1. a-Al2O3 slab with 7.2 surface OH per nm², reaction O-H* + MoCp2H2 → O-MoH2(C5H5)* + CpH (MoCp2H2 = bis(cyclopentadienyl)dihydridomolybdenum) at a full inhibitor layer of acetylacetone (enol) (bound by Hacac + OH* → C5H7O2* + H2O; 3.6 per nm²), A = 1.11 nm², P = 10 Pa: transition-state theory on optB88-vdW//r2SCAN+rVV10 (remark: not checked against measurements; from a constrained structure, not a true saddle; one patch of a glass that a learned potential made; the slab has a lower form; with estimated vibrations) Arrhenius activation energy referenced to the adsorbed state at 250 °C 4.70 eV, lg(k/s⁻¹) for the reaction starting from the adsorbed state, 250 °C -33.1, log10 of the reaction probability at 250 °C -43.5
2. a-HfO2 slab with 6.7 surface OH per nm², reaction O-H* + HfCp(NMe2)3 → O-Hf(C5H5)(NMe2)2* + HNMe2 (HfCp(NMe2)3 = (cyclopentadienyl)tris(dimethylamido)hafnium), A = 1.19 nm², P = 10 Pa: transition-state theory on ωB97M-V//r2SCAN+rVV10 (remark: r2SCAN+rVV10 missed its lab check on sticking probabilities; a lower path may exist; includes a rearrangement of the surface; one patch of a glass that a learned potential made) Arrhenius activation energy referenced to the adsorbed state at 250 °C 0.01 eV, lg(k/s⁻¹) for the reaction starting from the adsorbed state, 250 °C 12.4
3. amorphous Si3N4 with 4.3×10¹⁴ cm⁻² NH2 and 4.3×10¹⁴ cm⁻² NH, reaction Ru(tmm)(CO)3 → Ru(tmm)(CO)2* + CO (Ru(tmm)(CO)3 = tricarbonyl(trimethylenemethane)ruthenium) at a full inhibitor layer of acetic acid (bound by AcOH + NH2* → C2H3O2* + NH3; 4.3 per nm²), less one molecule per cell,, A = 1.16 nm², P = 10 Pa: transition-state theory on ωB97M-V//r2SCAN+rVV10 (remark: not checked against measurements; its edge-sharing tetrahedra may be unusually reactive; one patch of a glass that a learned potential made; the slab has a lower form; with estimated vibrations) Arrhenius activation energy referenced to the adsorbed state at 250 °C 1.53 eV, lg(k/s⁻¹) for the reaction starting from the adsorbed state, 250 °C -1.3, decadic logarithm of the reverse reaction rate constant, k in s⁻¹, at 250 °C 6.5, log10 of the reaction probability at 250 °C -13.0
4. bare W(110) surface, reaction Mo(NMe2)4 → C8H23MoN4* + H* (by C-H scission; Mo(NMe2)4 = tetrakis(dimethylamido)molybdenum) at a full inhibitor layer of acetic acid (bound by AcOH → C2H3O2* + ½ H2; 7.4 per nm²), less one molecule per cell,, A = 1.48 nm², P = 10 Pa: transition-state theory on r2SCAN+rVV10 (remark: not checked against measurements; an unconfirmed saddle; the inhibitors move aside, over an unknown barrier; with estimated vibrations) Arrhenius activation energy referenced to the adsorbed state at 250 °C 2.10 eV, log10 of the forward prefactor in s⁻¹ at 250 °C, with the adsorbed state as the initial state 8.6, lg(k/s⁻¹) for the reaction starting from the adsorbed state, 250 °C -11.6, log10 of the reaction probability at 250 °C -26.8